Computed values

Mo2MgNd2O10 [#14]; r2SCAN+rVV10; shear elastic modulus 47 GPa; modulus of elasticity 115 GPa
Pb2OF2 [#132]; r2SCAN+rVV10; formation energy from the elements -2.04 eV/atom
CuCaBa [#194]; DFT (r2SCAN); crystallographic density Dx 3.52 g/cc; decomposition energy ΔEd (compound minus competing phases) 33 meV/atom; energy of cohesion 2.71 eV/atom; electronic DOS g(EF) 0.83 per eV per atom
CaBe2Ge2-type Co2UP2; DFT (r2SCAN) (remark: the magnetic order is undecided); max. atomic moment 1.91 Bohr magnetons; saturation magnetisation μ_0M_s 0.00 T; magnitude of the spin polarization at the Fermi level 0.0 %; energy of the lowest non-ferromagnetic order relative to the ferromagnetic state -74 meV per magnetic atom
GaRbCs2Cl6 [#2], ISPIN = 1; r2SCAN+U; theoretical minimum vertical gap between the valence and conduction bands 4.16 eV
FeAsSe [#14], ISPIN = 1; DFT (r2SCAN); mean atomic volume 15.7 Å3/atom
ZrCu2F10 [#187]; DFT (r2SCAN); total magnetic moment per atom 0.00 Bohr magnetons per atom
Cu2BaF6 [#97]; hybrid DFT (HSE06); mean atomic volume 15.0 Å3/atom
ordered Cs0.25Li0.75Cl [#119]; hybrid DFT (HSE06); theoretical minimum vertical gap between the valence and conduction bands 6.99 eV
Ba2Sn [Fm-3m]; QSGW with the vertex; quasiparticle band gap from QSGW including vertex corrections 0.67 eV; minimum direct band gap from QSGW with vertex corrections 0.67 eV
CsRbZrF6 [P3m1]; DFT (r2SCAN); crystallographic density Dx 4.22 g/cc; energy of cohesion 5.06 eV/atom
LiMg2FeO4 [I4/mmm]; r2SCAN+U; crystallographic density Dx 4.01 g/cc; decomposition energy ΔEd (compound minus competing phases) -1 meV/atom
Co2Mn2Si [#109]; r2SCAN+rVV10; formation energy from the elements -0.40 eV/atom
B-type terbium(III) oxide; PET-OMat corrected by r2SCAN, by classical dynamics at 300 K; coefficient of linear thermal expansion (CLTE) at room temperature from MD simulations using a DFT-corrected machine-learning potential 10.4 ppm/K
FeKTe2 [#12]; DFT (r2SCAN); decomposition energy ΔEd (compound minus competing phases) 11 meV/atom
IrNi4CeAs3 [#36]; DFT (PBE); mean atomic volume 15.5 Å3/atom